According to r2SCAN, BaNi5Sb3 (space group Cmcm) has a DOS(E_F) (with SOC) of 0.55 per eV per atom. According to r2SCAN shifted to the HSE06 gap, ZnCrO4 (zinc chromate) (space group C2/m) has a static refractive index n(0) of 2.22, an optical dielectric constant of 4.91, a n(589 nm) of 2.33, an optical anisotropy Δn in the long-wavelength limit of 0.041, a birefringence at 589 nm of 0.036 and an Abbe value of 14. According to r2SCAN, MgFe3Rh4 (space group Pmmm) has a ρλ product along the least favorable axis of 26.1 ×10⁻¹⁶ Ω m² and a current spin polarization of 80 %. According to r2SCAN, HfTi2Ni2Pd2As4 (space group Pm) has an occupation n_5d per Hf atom of 3.2, an occupied Hf 5d band center relative to the Fermi level of -3.28 eV, an occupation n_3d per Ti atom of 2.9, an occupied Ti 3d band center relative to the Fermi level of -2.26 eV, an occupation n_3d per Ni atom of 8.9 and an occupied Ni 3d band center relative to the Fermi level of -2.29 eV.